According to HSE06, a Ga dopant on a B site in LiSrBO3 in P2_1/c, no. 14 (1 of 4 replaced) has a substitution energy of 3.89 eV.
According to PBEsol, Se substituting for Nb in fergusonite YNbO4 in C2/c (1 in 4) has a substitution energy of 8.11 eV.
At the PET-OMat-S (machine-learned potential) level, Ta substituting for Pu in PuSe in Fm-3m (1 in 16) shows a substitution energy of 3.98 eV.
According to HSE06, Te substituting for Se (5-fold site) in SrLuCuSe3 in Cmcm (1 in 18) has a substitution energy of 0.78 eV.
At the MACE-MPA-0 (machine-learned potential) level, a B dopant on a C site (site 2 of 2) in Y2C2Se in P-1, no. 2 (1 of 12 replaced) shows a substitution energy of 0.47 eV.
According to r²SCAN+SOC, an As dopant on a Ge site in Y5Ge3C in P6_3/mcm, no. 193 (1 of 12 replaced) (remark: doubtful: it includes the strain energy of another functional's geometry) has a substitution energy of -1.39 eV.
According to HSE06, a Pb dopant on an In site in MgLaZn2In in I-4m2, no. 119 (1 of 5 replaced) has a substitution energy of 0.01 eV.
According to HSE06, Ir substituting for Mg in LiNbO3-type MgTiO3 in R3c (1 in 8) has a substitution energy of 7.08 eV.